First-principles data

compound & symmetry & case & theory & result \\
\hline
ordered MgSe$_{0.5}$S$_{0.5}$ & Pna2$_{1}$, orthorhombic & (010) face & r²SCAN & surface formation energy 0.57 J m-2 \\
Hf$_{3}$Si$_{2}$ & P4/mbm, tetragonal & - & PBEsol & resistivity of a square wire of width 8 nm at 300 K 36.7 μΩ cm \\
Sr$_{6}$YAl(BO$_{3}$)$_{6}$ & R$\bar{3}$, rhombohedral & - & HSE06 & formation energy -3.01 eV per atom \\
Ta6Mo & C2/m & (401) surface & r²SCAN & surface formation energy 2.69 J m-2 \\
Sr$_{2}$Zn$_{2}$As$_{3}$ & C2/m, monoclinic & - & HSE06 & phonon thermal conductivity κ$_{ph}$ at 300 K in the best heat-conducting direction, calculated with HSE06 2.76 W m⁻¹ K⁻¹ \\
Pb$_{2}$Ga$_{2}$S$_{5}$ & Pna2$_{1}$, orthorhombic & - & r²SCAN & maximum directional lattice thermal conductivity at 300 K from the Boltzmann transport equation with r2SCAN 1.08 W m⁻¹ K⁻¹ \\
Co$_{7}$Al$_{3}$ & P4/mmm, tetragonal & start: r²SCAN & G0W0@r²SCAN & hot-electron lifetime at 2 eV (G0W0) 2.5 fs; G₀W₀ IMFP for 2 eV electrons 1.6 nm; G0W0 hole lifetime at 2 eV 4.2 fs; G0W0 hole inelastic mean free path at 2 eV 0.6 nm; G₀W₀ IMFP for 5 eV electrons 1.3 nm \\
Mg$_{5}$In$_{2}$ & Ibam, orthorhombic & - & r²SCAN & mean interband contribution to Im ε between 800 and 2500 nm 44.5; spectrally averaged (700–1350 nm) volume-normalised absorption of a small nanosphere in water 2.2 μm² per μm³; spectrally averaged (400–700 nm) volume-normalised absorption of a small nanosphere in water 7.2 μm² per μm³ \\